Calculated properties

hexagonal SrPdAs (P6₃/mmc) by HSE => volume 23.7 Å^3/atom
trigonal HgZn₇Te₈ (P3m1) by PET-MAD-S 1.6 (machine-learned potential) (remark: without LO-TO splitting) => maximum zone-center phonon frequency (no LO-TO splitting) 201 cm-1
K2InBiCl6 (R3), +2.25% shear strain between [11-20] and [0001] by r²SCAN (remark: without LO-TO splitting) => maximum zone-center phonon frequency (no LO-TO splitting) 242 cm-1
orthorhombic Cs₄Au₄Se₂TeS (Imm2) by GGA-PBEsol => calculated energy gap 1.60 eV
RbTlPdF3Br (Pm) by r²SCAN (remark: without LO-TO splitting) => maximum zone-center phonon frequency (no LO-TO splitting) 501 cm-1
rhombohedral KCa₂InBr₆ (R3) by GGA-PBEsol => Hill shear modulus 7.34 GPa, Hill-averaged Young's modulus 19.75 GPa, elastic modulus C11 34.62 GPa, elastic modulus C12 21.54 GPa, elastic modulus C13 16.36 GPa
monoclinic Sn₂PtS₃Se₃ (Cm) by rVV10 => B_0 40 GPa
cubic CuAl (Pm3̄m), under biaxial strain of +2.4% in the (001) plane by r²SCAN (remark: without LO-TO splitting) => maximum zone-center phonon frequency (no LO-TO splitting) 263 cm-1